Calculated properties

[r2SCAN with HSE06 band edges] Sc3In on Si(001) (remark: this method failed its lab check): n-type barrier height = 0.16 eV, p-type barrier height = 0.96 eV
[r2SCAN with HSE06 band edges] Ga2AsSb (110) covered by V2AlC (remark: this method failed its lab check): n-type barrier height = 0.04 eV, p-type barrier height = 0.37 eV